Computed values

We ran DFT (PBE) on scheelite-type NaO4I (space group I41/a) (-3% biaxial strain in the (001) plane) and found that its ε_s is 8.4. Measurements on unstrained NaO4I (scheelite structure, I41/a) find a static permittivity of 6.3 (polycrystal, 298 K).

We ran rigid-ion Morse (force field) on orthorhombic ordered Sn0.5Si0.5O2 (space group Cmmm, no. 65) (biaxially strained by -0.5% in the (010) plane) and found that its E_strain is 1.109 meV per atom and its average in-plane stress (tensile positive) is -3.553 GPa.

When hexagonal gold thallium germanide AuTlGe (space group P63mc, no. 186) is calculated with PW91, the volume is 24.1 Å^3/atom.

When trigonal ordered MgS0.5Te0.5 (space group P3m1, no. 156) (biaxially strained by -2.4% in the (11-20) plane) is calculated with DFT (PBE), the lowest optical-branch frequency at the BZ center (negative for an imaginary mode) is 60.76 cm⁻¹.